First-principles data

Al2TaC2 (C2/m), Immm order
functional: vdW-DF-cx
D(E) averaged from about 0.4 eV below to about 0.4 eV above EF: 0.424 states/eV per atom

Rh4Ni3PtGe4 (P-43m), at 6 GPa
functional: AM05
D(E) averaged from about 0.4 eV below to about 0.4 eV above EF: 0.455 states/eV per atom

Ag2CdCu3Ga2S8 (P1), at 8 GPa
functional: PBEsol
D(E) averaged from about 0.4 eV below to about 0.4 eV above EF: 0.493 states/eV per atom

Sn2Re2Se5Te3 (P3m1)
functional: MS-PBEl
remark: doubtful: the average over energy may be far from the value at the Fermi level itself, and can even change the other way
D(E) averaged from about 0.4 eV below to about 0.4 eV above EF: 0.533 states/eV per atom

MoWPt4Si6 (Pm), -1% biaxial strain in the (001) plane
functional: rSCAN
D(E) averaged from about 0.4 eV below to about 0.4 eV above EF: 0.203 states/eV per atom

TiSn2NbSe8 (P3m1)
functional: M06-SX
D(E) averaged from about 0.4 eV below to about 0.4 eV above EF: 0.132 states/eV per atom

RuCu3Al8 (C222)
functional: WC
D(E) averaged from about 0.4 eV below to about 0.4 eV above EF: 0.403 states/eV per atom

Cr2GaN (R3m), no spin
functional: PBEsol+SOC
D(E) averaged from about 0.4 eV below to about 0.4 eV above EF: 1.069 states/eV per atom
energy referenced to the state obtained from a ferromagnetic (FM) initial guess: 2.79 meV per Cr atom

Cr5B3 (I4/mcm), at 3 GPa
functional: PBEsol
D(E) averaged from about 0.4 eV below to about 0.4 eV above EF: 0.786 states/eV per atom

CoCuO4 (I4_1md), at 8 GPa
functional: MS0
D(E) averaged from about 0.4 eV below to about 0.4 eV above EF: 0.447 states/eV per atom
DOS spin polarization near EF: -41.12 %

Ta2Mo9 (C2/m), +1.5% shear strain between [001] and [010]
functional: r²SCAN
D(E) averaged from about 0.4 eV below to about 0.4 eV above EF: 0.480 states/eV per atom
strain energy per atom: 1.193 meV per atom
shear stress: 1.592 GPa

InGa6N4As3 (R3m), +1% biaxial strain in the (0001) plane
functional: optPBE-vdW
D(E) averaged from about 0.4 eV below to about 0.4 eV above EF: 0.104 states/eV per atom

CrZn3Se4 (P-43m), spins alternating (001) planes
functional: r²SCAN
D(E) averaged from about 0.4 eV below to about 0.4 eV above EF: 0.488 states/eV per atom
largest atomic spin magnetic moment: 3.616 μB

TaVCo (P4/nbm)
functional: optPBE-vdW
D(E) averaged from about 0.4 eV below to about 0.4 eV above EF: 1.113 states/eV per atom

Cu2ZnGeSTe3 (Amm2), at 3 GPa
functional: WC
D(E) averaged from about 0.4 eV below to about 0.4 eV above EF: 0.329 states/eV per atom

MnRhPt6 (I4/mmm)
functional: PBEsol
D(E) averaged from about 0.4 eV below to about 0.4 eV above EF: 1.155 states/eV per atom
largest atomic spin magnetic moment: 3.881 μB

In9SnBi2 (P4/mmm)
functional: MGGAC
remark: doubtful: the k-mesh, or the interpolation on it, may be too coarse
D(E) averaged from about 0.4 eV below to about 0.4 eV above EF: 0.497 states/eV per atom

Ta3ReS6Se2 (Imm2), +3% biaxial strain in the (010) plane
functional: mTASK
D(E) averaged from about 0.4 eV below to about 0.4 eV above EF: 0.355 states/eV per atom

Sn5SiGe6 (P3m1), -2% biaxial strain in the (0001) plane
functional: r²SCAN
D(E) averaged from about 0.4 eV below to about 0.4 eV above EF: 0.065 states/eV per atom
strain energy per atom: 10.23 meV per atom
mean in-plane stress σ∥ (positive = tensile): -2.935 GPa

ScNi2B2C (I4/mmm)
functional: LDA (VWN)
D(E) averaged from about 0.4 eV below to about 0.4 eV above EF: 0.446 states/eV per atom

Ca3Fe2O4Cl2 (I4/mmm)
functional: r²SCAN+rVV10
D(E) averaged from about 0.4 eV below to about 0.4 eV above EF: 0.177 states/eV per atom
DOS spin polarization near EF: -53.48 %
largest atomic spin magnetic moment: 3.367 μB

Hf2Zr2Se7Te (Cm), at 3 GPa
functional: rVV10
D(E) averaged from about 0.4 eV below to about 0.4 eV above EF: 0.189 states/eV per atom

Mg5ZrTa3 (C2/m), C2/m order with 50% unlike pairs
functional: HSE06
D(E) averaged from about 0.4 eV below to about 0.4 eV above EF: 0.424 states/eV per atom

L10 MnNi
functional: r²SCAN
D(E) averaged from about 0.4 eV below to about 0.4 eV above EF: 0.646 states/eV per atom
largest atomic spin magnetic moment: 3.728 μB